We ran B3LYP-D4/C-PCM on the oxidative attack of H2O2 on the Si–Si bond of Si(OH)3–SiH3 (a cluster representing silicon) in water (2 extra explicit H2O, [etchant] = 1 M, multistep oxidation pathway) (remark: this method missed its lab check) and found that its free energy rise between the two structures that determine the ωB97M-V barrier (25 °C) is 78.8 kJ mol⁻¹.
We ran B3LYP-D4/C-PCM on the Si-Si dimer bond cleavage step of silicon etching by aqueous HF2⁻ (modeled at Si(OH)-Si in a cage of nine Si atoms cut from Si(100) and capped with H) (explicit solvation by 3 further H2O, 1 mol dm⁻³ etchant, by an associative mechanism) (remark: this method missed its lab check) and found that its free energy rise between the two structures that determine the ωB97M-V barrier (25 °C) is 59.3 kJ mol⁻¹.